DFT results

At the r²SCAN level, Ta₂GaC MAX phase (under uniaxial strain of +2.25% in the [11̄00] direction, other dimensions fixed) shows a N(E) within ~0.2 eV of E_F of 0.382 states/eV per atom, an energy relative to the unstrained structure of 7.539 meV atom⁻¹ and a uniaxial normal stress (compression negative) of 7.201 GPa.

At the r²SCAN-L level, Zr₅Tl intermetallic (space group Amm2, #38) (remark: doubtful: it includes the strain energy of another functional's geometry) shows a relative energy E_rel (reference: Cmmm structure) of 51.13 meV atom⁻¹.